DFT results

crystal & symmetry & system & method & result & experiment \\
\hline
ZrSiC$_2$ & No. 160 & - & LAK & reciprocal of the direction-averaged inverse hole effective mass 0.824 m_0 & - \\
β-mercury(I) molybdate & - & +0.8% [001] uniaxial strain & rev-vdW-DF2 & reciprocal of the direction-averaged inverse hole effective mass 0.815 m_0 & - \\
K2NiF4-type Sr$_2$MnO$_4$ & - & -2% [110] uniaxial strain & DFT-r2SCAN & reciprocal of the direction-averaged inverse hole effective mass 1.952 m_0; maximum site-projected spin moment 2.717 Bohr magnetons; elastic strain energy 4.228 meV per atom; σ$_{uniaxial}$ (tensile > 0) -5.130 GPa & unstrained Sr2MnO4 (K2NiF4 type, I4/mmm): ordered moment = 2.42 μB (for Mn, along c, neutron diffraction) \\
magnesium cadmium zinc oxide (Mg$_3$Cd$_2$Zn$_3$O$_8$) & No. 156 & - & PBE+D3 & reciprocal of the direction-averaged inverse hole effective mass 0.804 m_0 & - \\